DFT results

We ran SevenNet-l3i5 (machine-learned potential) on ScCuTe2 (space group P3m1) (remark: without LO-TO splitting) and found that its highest zone-center phonon is 233 cm⁻¹.